Q: What does r²SCAN give for Ag2ScPd2 (C2/m)?
A: The formation energy per atom is -0.47 eV/atom.

Q: What does LDA give for orthorhombic In$_{3}$AlSb$_{2}$As$_{2}$ (Pmm2)?
A: The formation energy per atom is -0.18 eV/atom.

Q: What does r²SCAN+SOC give for LiCu2AsS4 (I-42m)?
A: The formation energy per atom is -0.53 eV/atom.

Task: estimate the r²SCAN+rVV10+SOC result for tetragonal intermetallic Zr$_{3}$Au$_{2}$In (P4/mmm).
Answer: formation energy per atom -0.54 eV/atom

Task: estimate the SevenNet-l3i5 (machine-learned potential) result for MgGa2O3Se (P1).
Answer: formation energy per atom -1.69 eV/atom

Task: estimate the PET-OMat-S (machine-learned potential) result for rhombohedral Ca$_{4}$P$_{2}$ClI (R-3m).
Answer: formation energy per atom -1.60 eV/atom

Task: estimate the GGA-PBEsol result for orthorhombic hafnium titanium oxide HfTi$_{2}$O (Cmmm).
Answer: formation energy per atom -1.54 eV/atom

Task: estimate the r²SCAN result for HfSnO4 (Cmmm).
Answer: formation energy per atom -2.89 eV/atom

Task: estimate the r²SCAN+SOC result for monoclinic intermetallic BaCu$_{2}$Sn$_{2}$ (C2/m).
Answer: formation energy per atom -0.38 eV/atom

Task: estimate the SevenNet-0 (machine-learned potential) result for cubic SrMgAlNbO$_{6}$ (F-43m).
Answer: formation energy per atom -2.67 eV/atom

Task: estimate the GGA-PBEsol result for cubic niobium arsenide Nb$_{3}$As (Pm-3n).
Answer: formation energy per atom -0.42 eV/atom

Q: What does r²SCAN-L give for Ga4PAs2Sb (R3m) (remark: doubtful: it includes the strain energy of another functional's geometry)?
A: The formation energy per atom is -0.34 eV/atom.

Task: estimate the r²SCAN+rVV10 result for tetragonal Ti$_{2}$PdNiZn$_{2}$In$_{2}$ (P-4m2).
Answer: formation energy per atom -0.31 eV/atom

Task: estimate the GGA-PBEsol result for monoclinic Li$_{2}$CrOF$_{5}$ (Cm).
Answer: formation energy per atom -2.56 eV/atom

Task: estimate the SCAN+rVV10 result for orthorhombic potassium copper niobium sulfide KCu$_{2}$NbS$_{4}$ (Ama2) (remark: doubtful: it includes the strain energy of another functional's geometry).
Answer: formation energy per atom -1.00 eV/atom

Q: What does TM give for trigonal PNSe (P3$_{2}$)?
A: The formation energy per atom is 0.05 eV/atom.

Task: estimate the TM result for trigonal tantalum niobium vanadium nitride Ta$_{2}$NbV$_{2}$N$_{5}$ (P3m1).
Answer: formation energy per atom -1.23 eV/atom

Task: estimate the vdW-DF-cx result for tetragonal intermetallic MnReRh$_{4}$Al$_{6}$ (I4/mmm) (remark: doubtful: it includes the strain energy of another functional's geometry).
Answer: formation energy per atom -0.73 eV/atom

Q: What does PET-MAD-S 1.6 (machine-learned potential) give for Ti4As4Te3Se (C2)?
A: The formation energy per atom is -0.82 eV/atom.

Task: estimate the LDA result for CrWPt8Pd2 (Fmmm) (remark: doubtful: it includes the strain energy of another functional's geometry).
Answer: formation energy per atom -0.15 eV/atom

Task: estimate the TM result for RuPt4 (I4/m) (remark: doubtful: it includes the strain energy of another functional's geometry).
Answer: formation energy per atom 0.00 eV/atom

Q: What does r²SCAN give for hexagonal tantalum hafnium aluminum boride TaHf$_{2}$AlB$_{8}$ (P6/mmm)?
A: The formation energy per atom is -0.69 eV/atom.

As measured, K2SO4 (arcanite, Pnma) has a formation enthalpy of -1437.8 kJ/mol (298 K).
Q: What does MACE-MPA-0 (machine-learned potential) give for tetragonal potassium sulfate (I4/mmm) (remark: doubtful: it relaxed to a cell whose proportions differ from the given one's by over 8%)?
A: The formation energy per atom is -1.18 eV/atom.

Task: estimate the rVV10 result for Al3GaS4F4 (P3m1).
Answer: formation energy per atom -2.01 eV/atom